Simulation summary

Calculations on H diffusing outward at the Ru(101̄1) surface (most weakly bound atom of a 15.1 atoms/nm² H adlayer (10 per cell), the rest remaining adsorbed, from its most stable site at a depth of 2.15–4.3 Å to its most stable subsurface site within 2.15 Å of the surface) with BEEF-vdW on rescaled rev-vdW-DF2 geometries (remark: not checked against measurements; not the effective barrier, as the route passes a lower minimum that would trap the atom) yield a transition-state energy relative to the initial state, excluding zero-point energy of 0.55 eV.
With rev-vdW-DF2, we obtain for F out-diffusion at the Mo/Si-terminated tetragonal MoSi₂(110) surface (the most weakly bound atom of an adsorbed layer of 5.6 F atoms/nm² (3 per cell), with the others left on the surface, from its most stable site 2.15 to 4.3 Å deep to that on the surface) (remark: not checked against measurements; run without spin, though it may be magnetic; metastable, as a structure with a displaced host atom lies over 1 eV lower; a lower route may have been missed; the saddle leads to a state with a displaced host atom; not the effective barrier, as the route passes a lower minimum that would trap the atom) a transition-state energy relative to the initial state, excluding zero-point energy of 0.11 eV.
Calculations on the outward O diffusion step at the CoSi(100) surface terminated by Co and Si (most weakly bound atom of a 5.1 atoms/nm² O adlayer (4 per cell), the rest remaining adsorbed, from its most stable site at a depth of 2.15–4.3 Å to its most stable subsurface site within 2.15 Å of the surface) with BEEF-vdW on rescaled rev-vdW-DF2 geometries (remark: not checked against measurements; magnetic, but relaxed without spin; not the effective barrier, as the route passes a lower minimum that would trap the atom) yield a transition-state energy relative to the initial state, excluding zero-point energy of 0.82 eV.
With RPBE on rescaled rev-vdW-DF2 geometries, we obtain for inward diffusion of O at the Al/Ni-terminated NiAl(110) surface (the most weakly bound atom of an adsorbed layer of 5.7 O atoms/nm² (4 per cell), with the others left on the surface, from its most stable site up to 2.15 Å deep to that 2.15 to 4.3 Å deep) (remark: not checked against measurements; not the effective barrier, as the route passes a lower minimum that would trap the atom) a transition-state energy relative to the initial state, excluding zero-point energy of 1.05 eV.
With BEEF-vdW on rescaled rev-vdW-DF2 geometries, we obtain for inward diffusion of N at the Si-terminated C49-TiSi₂(021) surface (axes a < c < b, the most weakly bound atom of an adsorbed layer of 9.8 N atoms/nm² (8 per cell), with the others left on the surface, from its most stable site on the surface to that up to 2.37 Å deep) (remark: not checked against measurements; the real surface would probably be partly covered by its own adatoms; the layer reconstructs the surface, and other reconstructions may be lower; metastable, as a structure with one of the layer's atoms under the surface lies lower; a lower route may have been missed; the highest saddle may be that of a move along the surface; not the effective barrier, as the route passes a lower minimum that would trap the atom) a transition-state energy relative to the initial state, excluding zero-point energy of 0.45 eV.
Calculations on outward F migration at the Al-terminated (110) surface of TiAl in its γ phase (indices of the four-atom cell, the most weakly bound atom of an adsorbed layer of 10.2 F atoms/nm² (7 per cell), with the others left on the surface, from its most stable site 2.15 to 5 Å deep to that up to 2.15 Å deep) with rev-vdW-DF2 (remark: not checked against measurements; a whole plane shifted sideways, so it may depend on the slab's size; not the effective barrier, as the route passes a lower minimum that would trap the atom) yield a transition-state energy relative to the initial state, excluding zero-point energy of 0.33 eV.
With r2SCAN+rVV10 on rescaled rev-vdW-DF2 geometries, we obtain for B diffusing outward at the Ir(100) surface (1.7 B nm⁻², initial state: lowest-energy site 2.15–4.3 Å deep, final state: lowest-energy site ≤ 2.15 Å deep) (remark: not checked against measurements; the real surface reconstructs, unlike this one; the saddle leads to a state with a displaced host atom; not the effective barrier, as the route passes a lower minimum that would trap the atom) a transition-state energy relative to the initial state, excluding zero-point energy of 1.59 eV.
With rev-vdW-DF2, we obtain for near-surface O diffusion into the Si-terminated NbSi₂(101̄2) slab (1.0 O atoms/nm², from the lowest-energy site within 2.15 Å below the surface to the lowest-energy site at a depth of 2.15–4.3 Å) (remark: not checked against measurements; a lower route may have been missed; not the effective barrier, as the route passes a lower minimum that would trap the atom) a transition-state energy relative to the initial state, excluding zero-point energy of 1.37 eV.
With BEEF-vdW on rescaled rev-vdW-DF2 geometries, we obtain for near-surface diffusion of F deeper into Ni/Si-terminated NiSi(010) (axes b < a < c, 1.7 F atoms/nm², from its most stable site up to 2.15 Å deep to that 2.15 to 4.3 Å deep) (remark: not checked against measurements; metastable, as a structure with a displaced host atom lies lower; a lower route may have been missed; the saddle leads to a state with a displaced host atom; not the effective barrier, as the route passes a lower minimum that would trap the atom) a transition-state energy relative to the initial state, excluding zero-point energy of 0.69 eV.